Calculations on ScMnSi (scandium manganese silicide) (space group Pnma) with r2SCAN yield a density of states within about 0.4 eV of the Fermi energy of 0.732 states/eV per atom, a degree of spin polarisation around E_F of -22.97 % and a maximum local spin moment of 3.582 Bohr magnetons.

Calculations on TiNb₂Si₆ (titanium niobium silicide) (space group C222) with HSE06 yield a density of states within about 0.4 eV of the Fermi energy of 0.228 states/eV per atom.

Calculations on Pd₄Se₅S₃ (space group R3) with TPSS yield a density of states within about 0.4 eV of the Fermi energy of 0.590 states/eV per atom.

Calculations on the Hf-V-Nb-Co compound Hf₅VNb₂Co₄ (space group I4/mmm) with r2SCAN yield a density of states within about 0.4 eV of the Fermi energy of 0.640 states/eV per atom, a degree of spin polarisation around E_F of 25.01 % and a maximum local spin moment of 1.565 Bohr magnetons.

Calculations on a Ni-on-Cu substitution in Rh-Cu compound Rh₃Cu (space group I4/mmm) (1 out of 8) with PBEsol yield a density of states within about 0.4 eV of the Fermi energy of 1.247 states/eV per atom.

With r2SCAN, we obtain for a P-on-Te substitution (7-fold site) in Sc₇Si₂Te₂ (space group Imm2) (1 out of 6) a density of states within about 0.4 eV of the Fermi energy of 0.882 states/eV per atom.

With r²SCAN+D3(BJ), we obtain for Mg₄CuO₅ (magnesium copper oxide) (space group I4/mmm) a density of states within about 0.4 eV of the Fermi energy of 0.104 states/eV per atom, a degree of spin polarisation around E_F of -85.48 % and a maximum local spin moment of 0.650 Bohr magnetons.

With PBEsol, we obtain for the Co-Ga compound CoGa₅ (space group I4/mcm) a density of states within about 0.4 eV of the Fermi energy of 0.385 states/eV per atom.

With HISS, we obtain for La₅Ir₂Sb (lanthanum iridium antimonide) (space group Fmmm) a density of states within about 0.4 eV of the Fermi energy of 0.697 states/eV per atom.

Calculations on a Te-on-Sb substitution (next to 1 Al and 3 In) in Al₅InP₄Sb₂ (space group P3m1) (1 out of 6) with MS-B86bl yield a density of states within about 0.4 eV of the Fermi energy of 0.171 states/eV per atom.

With rev-vdW-DF2, we obtain for a P-on-Se substitution (next to 2 Mo and 1 Ta) in TaMoSe₄ (tantalum molybdenum selenide) (space group Pmma) (1 out of 16) a density of states within about 0.4 eV of the Fermi energy of 0.539 states/eV per atom.

Calculations on a neutral Pd-on-Ni antisite (next to 4 Ni and 8 Pd) in Co-Pd-Ni compound Co₂Pd₅Ni₅ (space group C2/m) (supercell size: 36 atoms) with r2SCAN yield a density of states within about 0.4 eV of the Fermi energy of 0.958 states/eV per atom, a degree of spin polarisation around E_F of -71.63 %, a total magnetization of the cell of 28.17 Bohr magnetons and a maximum local spin moment of 2.100 Bohr magnetons.

With PBEsol, we obtain for a Zr-on-Ti substitution in Ti-Ir-Co compound TiIrCo₂ (space group P4/mmm) (1 out of 8) a density of states within about 0.4 eV of the Fermi energy of 1.157 states/eV per atom.

With LDA, we obtain for a Sn-on-Si substitution (6-fold site) in Ni₃Si₄ (nickel silicide) (space group R3̄m) (1 out of 16) a density of states within about 0.4 eV of the Fermi energy of 0.314 states/eV per atom.

With PBEsol, we obtain for a Pd-on-Au substitution (site 1 of 3) in La₂Au₄Al₃Si (lanthanum gold aluminum silicide) (space group P4̄m2) (1 out of 16) a density of states within about 0.4 eV of the Fermi energy of 0.514 states/eV per atom.

Calculations on Mn₆N (manganese nitride) (space group C2/m) with LDA yield a density of states within about 0.4 eV of the Fermi energy of 1.164 states/eV per atom.

Calculations on the neutral Cu self-interstitial in La-Ir-Cu-Ga compound La₂Ir₄CuGa₃ (space group P4̄m2) (supercell size: 30 atoms) with r2SCAN (remark: doubtful: the average over energy may be far from the value at the Fermi level itself, and can even change the other way) yield a density of states within about 0.4 eV of the Fermi energy of 0.398 states/eV per atom.

Calculations on Ta2Nb4C3N3 (space group P-3m1) with AM05 yield a density of states within about 0.4 eV of the Fermi energy of 0.322 states/eV per atom.

Calculations on a neutral Zr-site vacancy in Hf₃ZrC₄ (hafnium zirconium carbide) (space group P4/mmm) (supercell size: 32 atoms) with HSE06 yield a density of states within about 0.4 eV of the Fermi energy of 0.178 states/eV per atom.

Calculations on a neutral Y-site vacancy in YHfGe (yttrium hafnium germanide) (space group P4/nmm) (supercell size: 24 atoms) with HSE06 yield a density of states within about 0.4 eV of the Fermi energy of 0.591 states/eV per atom.

Calculations on Bi substituting for Sn (site 1 of 3) in Sn3Si5Ge8 (space group Pm) (1 in 6) with PBEsol yield a density of states within about 0.4 eV of the Fermi energy of 0.175 states/eV per atom.

With optPBE-vdW, we obtain for a La-on-Np substitution in NpH₃ (neptunium hydride) (space group P3̄m1) (1 out of 12) a density of states within about 0.4 eV of the Fermi energy of 0.844 states/eV per atom, a degree of spin polarisation around E_F of 8.40 %, a total magnetization of the cell of 3.813 Bohr magnetons and a maximum local spin moment of 3.533 Bohr magnetons.

Calculations on WSO2 (space group Cmmm) with vdW-DF2 yield a density of states within about 0.4 eV of the Fermi energy of 0.287 states/eV per atom.

With PBEsol, we obtain for Hf₃GeCN (space group P3̄m1) a density of states within about 0.4 eV of the Fermi energy of 0.302 states/eV per atom, a Voigt–Reuss–Hill shear modulus of 118.6 GPa, a modulus of elasticity (Hill average) of 296.3 GPa, a c11 of 341.8 GPa, a c12 of 100.5 GPa and a c13 of 142.9 GPa.

With SCAN+rVV10, we obtain for the Ca-Au-Ga compound CaAu₅Ga (space group I4̄m2) a density of states within about 0.4 eV of the Fermi energy of 0.330 states/eV per atom.

Calculations on a Pb-on-Ge substitution in L12 Ni₃Ge (1 out of 8) with optB86b-vdW yield a density of states within about 0.4 eV of the Fermi energy of 0.726 states/eV per atom.

With optB88-vdW, we obtain for an Al-on-Sn substitution in Au-In-Sn compound AuInSn (space group P4₂/mmc) (1 out of 8) a density of states within about 0.4 eV of the Fermi energy of 0.362 states/eV per atom.

With PBEsol, we obtain for an In-on-Ge substitution in Sr₂Pt₃Al₄Ge (strontium platinum aluminum germanide) (space group P4̄m2) (1 out of 4) a density of states within about 0.4 eV of the Fermi energy of 0.493 states/eV per atom.

With HSEsol, we obtain for Nb substituting for Ti in Ti2TaCo3 (space group P4/mmm) (1 in 8) a density of states within about 0.4 eV of the Fermi energy of 0.728 states/eV per atom.

Calculations on a Re-on-Mo substitution in VMoC (vanadium molybdenum carbide) (space group P3m1) (Re doping level: 25%) with optB86b-vdW yield a density of states within about 0.4 eV of the Fermi energy of 0.505 states/eV per atom.

Calculations on In substituting for Zn in Ta2MoZn (space group P4/mmm) (1 in 8) with r²SCAN+D3(BJ)-ATM+SOC yield a density of states within about 0.4 eV of the Fermi energy of 0.444 states/eV per atom.

Calculations on As substituting for Si (next to 4 Mo, 2 Si and 4 Ti) in Ti4Mo2Si5 (space group C2/c) (1 in 20) with PBEsol yield a density of states within about 0.4 eV of the Fermi energy of 0.517 states/eV per atom.